PBEsol ΔSCF on r²SCAN geometries predicts that the H-Al pair (H_i–Al_La) in hexagonal La2O3 [P-3m1] (charge -1, atom: O with 5 La at 2.41 to 2.87 Å, 3.6 Å from the defect) (remark: such values missed their lab check) has an O 1s core-level shift relative to the same site in the perfect crystal of -0.35 eV and a ΔEB(O 1s) relative to the perfect-crystal O site average of -0.61 eV.
rev-vdW-DF2 + harmonic transition-state theory predicts that inward diffusion of N at the Si-terminated TaSi2(10-12) surface (the most weakly bound atom of an adsorbed layer of 4.9 N atoms/nm² (5 per cell), with the others left on the surface, from its most stable site on the surface to that up to 2.15 Å deep) (remark: not checked against measurements) has a log₁₀(k/s⁻¹) at 200 °C of 2.9, a log₁₀(k/s⁻¹) at 300 °C of 4.6 and a log₁₀(k/s⁻¹) at 400 °C of 5.9.
ωB97X-D3(BJ) gives the entrance-channel complex of the gas-phase MoBr4 + Si2Cl6 → Mo(SiCl3)Br3 + SiBrCl3 silylation (2S+1 = 3) a Si-Br internuclear distance for the bond formed in going from reactants to products of 4.29 angstrom and a MBO of the Si–Br bond that forms in the reaction of 0.00.
rev-vdW-DF2 gives the reaction Ru(dmpd)2* + O* → Ru(dmpd)* + CH3C(CH2)CHC(CH3)CH2O* on Ru(0001) (dmpd: 2,4-dimethylpentadienyl) (remark: this method puts whole depositions too far uphill) a ΔEr (each adsorbed species calculated separately) of -1.88 eV.